DFT results

## Co2NaP2 (I4/mmm, tetragonal)
DFT-r2SCAN results
crystal density: 4.39 g cm⁻³
energy relative to competing phases: -6 meV per atom
cohesive energy: 3.98 eV atom⁻¹
DOS at E_F: 0.34 per eV per atom